First-principles data

- MgZn2Sc2O6 (space group R3m): r²SCAN formation energy -2.79 eV atom⁻¹
- Ni4TiGe3 (space group Im-3m): GGA-PBEsol (remark: without LO-TO splitting) maximum zone-center phonon frequency (no LO-TO splitting) 263 cm^-1
- Ca$_{2}$Mg$_{2}$AgAu$_{3}$Zn$_{2}$ (space group C2): r²SCAN density 7.578 g/cm3, mean nearest-neighbor separation 2.785 angstrom, lattice parameter a 5.819 angstrom, b-axis lattice constant 12.42 angstrom, lattice parameter c 5.812 angstrom, lattice parameter β (conventional cell) 90.92 deg
- Sb$_{3}$AlPAs$_{3}$ (space group R3m): PET-OMAD-S (machine-learned potential) (remark: doubtful: it relaxed to a cell whose proportions differ from the given one's by over 8%) formation energy 0.09 eV atom⁻¹